Simulation summary

PBEsol gives Cd substituting for Ga in a sheet of BiSb2GaSe6 (1 in 4) (remark: doubtful) a net spin moment of the cell of 0.355 μB and a largest spin moment on one atom of 0.033 μB.

BEEF-vdW gives neutral V(Si) (site 2 of 3) in Ca2CoPt3Si4 (P-4m2) (calculated in a cell of 30 atoms) (remark: doubtful) a net spin moment of the cell of 2.178 μB.

revTPSS gives Au(Si) (site 2 of 4) in SiO2 (P1) (1 of 8 replaced) a net spin moment of the cell of 1 μB, a largest spin moment on one atom of 0.502 μB and a median energy of the optical transitions of 10.23 eV.

rMS-RPBEl gives a neutral vanadium antisite on the magnesium site (site 3 of 3) in Mg6VFeO8 (P4/mmm) (calculated in a cell of 32 atoms) a net spin moment of the cell of 16.18 μB and a largest spin moment on one atom of 3.483 μB.

r2SCAN gives Sr(Ca) (site 1 of 2) in Ca4SmB3O10 (Cm) (1 of 8 replaced) a net spin moment of the cell of 10 μB.

PBEsol predicts that N(O) (site 2 of 8) in HfTi2VO8 (Cm) (1 of 32 replaced) has a net spin moment of the cell of 3 μB and a largest spin moment on one atom of 0.578 μB.

LDA predicts that Sr(Bi) (6-fold site) in beta-BiNbO4 (25% Sr doping) (remark: doubtful: the moment doesn't fit the electron count, so bands are partly filled on this k-mesh) has a net spin moment of the cell of 0.613 μB and a largest spin moment on one atom of 0.107 μB.

r2SCAN gives Cd substituting for Li in LiFeTi2O6 (R3) (1 in 4) (remark: not the ground state) a net spin moment of the cell of 19 μB and a largest spin moment on one atom of 3.994 μB.

rVV10+U predicts that Fe(In) (site 1 of 2) in bixbyite In2O3 (Ia-3) (1 of 16 replaced) has a net spin moment of the cell of 5 μB and a largest spin moment on one atom of 4.280 μB.

PBEsol predicts that Cd(In) in YTl2InBr6 (R3) (1 of 4 replaced) (remark: doubtful: the moment doesn't fit the electron count, so bands are partly filled on this k-mesh) has a net spin moment of the cell of 0.750 μB and a largest spin moment on one atom of 0.315 μB.

r2SCAN+rVV10 gives Mn(Zn) (site 2 of 2) in MgZn2O3 (P-3m1) (1 of 16 replaced) a net spin moment of the cell of 5 μB and a largest spin moment on one atom of 4.351 μB.

r2SCAN predicts that Cr(Al) in D0c Pt3Al (1 of 8 replaced) (remark: doubtful) has a net spin moment of the cell of 3.022 μB.

vdW-DF2 gives Sb(Se) (next to 3 Mg and 1 Zn) in MgZn5S4Se2 (P3m1) (1 of 6 replaced) (remark: doubtful: the moment doesn't fit the electron count, so bands are partly filled on this k-mesh) a net spin moment of the cell of 0.751 μB and a largest spin moment on one atom of 0.190 μB.

PBEsol+SOC predicts that neutral V(Al) (site 1 of 2) in CdAl2SnO6 (R3) (calculated in a cell of 40 atoms) has a net spin moment of the cell of 2.998 μB, a largest spin moment on one atom of 0.403 μB and a largest orbital moment on one atom, in size of 0.009 μB.

r2SCAN gives N(O) in Cs2Li3GaO4 (Ibam) (1 of 16 replaced) a net spin moment of the cell of 1 μB and a largest spin moment on one atom of 0.669 μB.

optB86b-vdW predicts that Ga(Au) in Ni3AuC (Pm-3m) (1 of 8 replaced) (remark: doubtful) has a net spin moment of the cell of 0.002 μB.

N12 predicts that neutral V(Ni) in K2NiF4-type Rb2NiF4 (calculated in a cell of 28 atoms) has a net spin moment of the cell of 0.002 μB and a largest spin moment on one atom of 1.188 μB.

HSE12 gives Bi(Se) in a sheet of ordered MoS0.5Se0.5Te (1 of 6 replaced) a net spin moment of the cell of 1 μB and a largest spin moment on one atom of 0.491 μB.

vdW-DF-C09 predicts that Rh(Co) in Mg2Co3CuO8 (R3m) (1 of 6 replaced) has a net spin moment of the cell of 3.997 μB and a largest spin moment on one atom of 0.407 μB.

r2SCAN predicts that Hf substituting for Ta in CuTa2O6 (P-1) (1 in 8) (remark: not the ground state) has a net spin moment of the cell of 3 μB and a largest spin moment on one atom of 0.687 μB.

PBEsol gives Au(Al) in Mn2CoAl (F-43m) (12.5% Au doping) (remark: doubtful: the moment doesn't fit the electron count, so bands are partly filled on this k-mesh) a net spin moment of the cell of 14.22 μB and a largest spin moment on one atom of 2.545 μB.

LDA gives neutral V(Mo) (site 2 of 3) in ordered MoS0.5Te1.5 (P-6m2) (calculated in a cell of 36 atoms) (remark: doubtful) a net spin moment of the cell of 0.239 μB and a largest spin moment on one atom of 0.037 μB.

PBEsol+SOC predicts that Si(Ti) in antiperovskite Ti3InN (1 of 24 replaced) (remark: doubtful: the moment doesn't fit the electron count, so bands are partly filled on this k-mesh) has a net spin moment of the cell of 3.117 μB, a largest spin moment on one atom of 0.163 μB and a largest orbital moment on one atom, in size of 0.007 μB.

r2SCAN+rVV10 predicts that V substituting for S in RbCrS2O8 (P-3) (1 in 6) has a net spin moment of the cell of 8 μB and a largest spin moment on one atom of 2.251 μB.